Simulation summary

SevenNet-0 (machine-learned potential) predicts that Mg3ZnSi4O12 [C2] has a ΔHf of -2.68 eV per atom. PBE+D3 gives AlIn2P2As [Cm] a ΔHf of -0.35 eV per atom. DFT (r2SCAN) predicts that Hf4NbC3N2 [Imm2] has a ΔHf of -1.46 eV per atom. DFT (PBE) predicts that a nanosheet of ZrTe5 has a ΔHf of -0.51 eV per atom. r²SCAN+rVV10 predicts that In4AlGaN6 [Cm] has a ΔHf of -0.46 eV per atom. PBE+D3 gives Mg5ZnAl4N8 [P1] (remark: doubtful: it includes the strain energy of another functional's geometry) a ΔHf of -0.96 eV per atom. DFT (r2SCAN) gives PbCdHgSeTe2 [Cm] a ΔHf of -0.41 eV per atom. DFT (PBEsol) gives ordered Si0.5Ge0.5O2 [Cmmm] (remark: doubtful: it includes the strain energy of another functional's geometry) a ΔHf of -2.26 eV per atom.